rev-vdW-DF2 gives the band of the bend of OH bonded to Si (mixed with the motion of the slab's own bonds; the 2nd highest in wavenumber of 3 such; one mode per cell) at the reacting site before the step Hf-O-H* + ZrCl4 → Hf-O-ZrCl3* + HCl (earlier: HfCl4 binds at O-H and loses Cl as HCl, then H2O replaces the grafted group's Cl with OH, releasing HCl (three times)) on α-cristobalite SiO$_{2}$(101) surface with 4.9 single silanol groups per nm² (supercell cross-section 1.6 nm²) (remark: not checked against measurements) an I$_{IR}$ per cell (E ⊥ surface) of 3.4 km/mol.
harmonic transition-state theory on RPBE//rev-vdW-DF2 gives the reaction SiClF2* → SiClF* + F* on Ru/Si-terminated CsCl-type RuSi(110) a log10 k$_{f}$(200 °C) in s⁻¹ of -0.2, a log10 k$_{f}$(300 °C) in s⁻¹ of 2.0, a log10 k$_{f}$(400 °C) in s⁻¹ of 3.6 and a log10 of the backward rate constant in site⁻¹ s⁻¹ at 300 °C and unit coverages of 7.2.
ωB97X-D3(BJ) predicts that gaseous FeBr2(CO)2 (name: dibromodicarbonyliron) has a Hirshfeld charge q(Fe) of 0.23 e, a net charge on each Br atom from Hirshfeld population analysis of -0.26 e, a Hirshfeld charge per carbonyl ligand of 0.15 e, an unpaired spin population on iron from Hirshfeld analysis of 3.53, a Hirshfeld N$_{α}$ − N$_{β}$ for each Br atom of 0.20 and a Hirshfeld spin population ρ$_{s}$ of each carbonyl of 0.04.
r2SCAN on HSE06 geometries gives interstitial Zr in diamond cubic Si (Fd-3m) (charge 0, spin 1, about C3v symmetry, nucleus: Si with 4 Si at 2.35 to 2.36 Å, 5.96 Å from the atom with the most spin, mean of 6 alike) (remark: the ground state is unsure; not fully relaxed; the isotropic part lacks core polarization) a Fermi-contact hyperfine coupling a for silicon-29 of -6.41 MHz and an anisotropic HF interaction constant b for ²⁹Si (defined by A∥ = a + 2b) of -0.45 MHz.
r2SCAN ΔSCF on r2SCAN+rVV10 geometries predicts that a surface Ti atom (bonded to 5 N, and to Si of the adsorbate; 0.1 Å below the adsorbate-free surface's top heavy atom) beside reacted Si(nPr)Cl3 (split into C3H7Cl2Si (on Ti) and Cl (on Ti)) on TiN(100) (clean surface) (adsorbed at an areal density of 0.86/nm²) (remark: its lab check passed, but had no case like this; other products may be lower) has a Ti 2p3/2 binding energy shift relative to the substrate peak of 0.01 eV, a Ti 2p3/2 BE shift from the substrate line (initial-state part only) of -0.05 eV and a screening component of the substrate-referenced titanium 2p3/2 binding-energy shift of 0.06 eV.
a collision-limit estimate on r2SCAN-D4//PBE0-D3(BJ) gives the gas-phase reaction NbBr2 → NbBr + Br (remark: not checked against measurements) an upper limit of log10 k∞ (k∞ in s⁻¹) at 200 °C of -30.6, an upper limit of log10 k∞ (k∞ in s⁻¹) at 300 °C of -22.5 and an upper limit of log10 k∞ (k∞ in s⁻¹) at 400 °C of -16.7.
ωB97X-D3(BJ) predicts that gaseous SiH3SiH⁻ (doublet, anion of: silylsilylene) has a zero-point energy correction of 0.819 eV, a minimum harmonic frequency ω$_{min}$ of 198 cm-1 and a maximum harmonic wavenumber ν̃_max of 2098 cm-1.
ωB97X-D3(BJ) predicts that gaseous SiFI (name: fluoroiodosilylene) has a Hirshfeld charge q(Si) of 0.31 e, a Hirshfeld charge q(F) of -0.20 e and a Hirshfeld charge q(I) of -0.11 e.
r2SCAN meta-GGA predicts that an O vacancy near the interface of SiO2 on Si(001) (model 3) (2.7 Å into the amorphous SiO2 from interface 1, at a site bonded to 2 Si) (remark: one site in one model; one charge is only metastable; not converged with the cell's size; the same calculation in HSE06 missed its lab check) has a +2/+1 trap level above the silicon valence band edge of -0.07 eV and a +2/0 trap level above the silicon valence band edge of -1.77 eV.
HSE06 hybrid DFT predicts that interstitial O next to interstitial O in beta-Si3N4 (P63/m) (charge -1, spin 1/2, about C1 symmetry, nucleus: N with 1 N at 1.36 Å and 2 Si at 1.73 to 1.75 Å, 1.36 Å from the atom with the most spin) has a ¹⁴N principal hyperfine coupling constant (smallest in magnitude) of 6.64 MHz, a ¹⁴N A-tensor eigenvalue of intermediate magnitude of -7.72 MHz, a largest-magnitude principal component of the nitrogen-14 hyperfine interaction of -8.19 MHz and a core-polarization correction to the ¹⁴N Fermi-contact hyperfine coupling of -3.95 MHz.
transition-state theory on r2SCAN+rVV10 gives tetrakis(ethylmethylamido)hafnium adsorbed on a full inhibitor layer of butanethiol (bound by BuSH + OH* → C4H9S* + H2O; 3.3 per nm²), less one molecule per cell, on a-HfO$_{2}$ with a surface OH coverage of 6.7 per nm² (simulation cell cross-section 1.19 nm²) (remark: not checked against measurements; one patch of a glass that a learned potential made; with estimated vibrations) an Arrhenius desorption activation energy of the intact molecule at 250 °C of 1.03 eV, a log10 of the pre-exponential factor for molecular desorption in s⁻¹ at 250 °C of 20.4, a log10 k$_{des}$ (k$_{des}$ in s⁻¹) for desorption of the intact molecule at 150 °C of 8.2, a log10 k$_{des}$ (k$_{des}$ in s⁻¹) for desorption of the intact molecule at 250 °C of 10.5 and a log10 k$_{des}$ (k$_{des}$ in s⁻¹) for desorption of the intact molecule at 350 °C of 12.1.
r2SCAN meta-GGA gives an O atom (bonded to 2 In and 2 Zn; 2.67 Å from the defect) at an O vacancy holding two H (charge 0; as two H on metals; the missing O was bonded to 4 In; nearest metals In at 2.1 Å, In at 2.3 Å, In at 2.3 Å, In at 2.5 Å and Zn at 3.5 Å) in amorphous InGaZnO$_{4}$ with a low mass density of 5.53 g cm⁻³ (remark: such values missed their lab check; a learned potential made the glass; the structure isn't a minimum in HSE06) a ¹⁷O quadrupolar coupling constant C_Q of 1.62 MHz and an electric-field-gradient (EFG) asymmetry η of 0.74.
r2SCAN+rVV10 predicts that the reaction Ge (second layer) + Si (top layer) → Ge (top layer) + Si (second layer) (direct exchange between the top two layers; the two bonded atoms swap places directly, with no adatom or vacancy to help) on bare Si(001)-2×1 surface (periodic surface cell, 2.36 nm²) (remark: a bare dimer is flat rather than buckled in some state) has a ΔZPE‡ of -0.03 eV and a ZPE correction to the reaction energy of 0.00 eV.
B2GP-PLYP-D3(BJ)//ωB97X-D3(BJ) predicts that the gas-phase dissociative electron attachment e⁻ + GeMe3(SiH3) → GeMe3⁻ + SiH3 (remark: not checked against measurements) has a 0 K thermochemical threshold energy of 2.00 eV.
r2SCAN+rVV10 gives an adatom of Au on the Se face of free-standing Janus 2H-WSSe monolayer a charge state with the lowest formation energy at midgap E$_{F}$ of 0.00 e.
PBEsol ΔSCF on r2SCAN+rVV10 geometries gives an F atom (bonded to Ir of the surface; one of 2 alike) of reacted XeF2 (split into Xe (on Ir) and 2 × F (on Ir)) on bare Ir(111) (coverage 0.98 per nm²) (remark: its lab check passed, but had no case like this; other products may be lower) a binding energy of the F 1s photoemission line (zero at the Fermi level, calibrated using one measured line) of 682.05 eV.